Simulation summary

Compound	System	Functional	Remark	Shortest H-bond distance r(H···O), adsorbate Cl-H donor [angstrom]	Largest Cl-H bond length change upon adsorption [angstrom]
HCl adsorbed on α-cristobalite SiO2(101) with 2.4 OSiMe3 and 2.4 OH per nm²	coverage 0.61 per nm², intact	r²SCAN+rVV10	distant slab atoms move, so it may depend on the cell's size; one of several forms of this termination	1.70	0.040